Calculated properties

| compound | symmetry | theory | longitudinal sound speed [km s⁻¹] | transverse sound speed cT [km s⁻¹] | Debye temp. [K] |
|---|---|---|---|---|---|
| EuZn2P2 | P-3m1 | r2SCAN+D4 | 4.83 | 2.85 | 348 |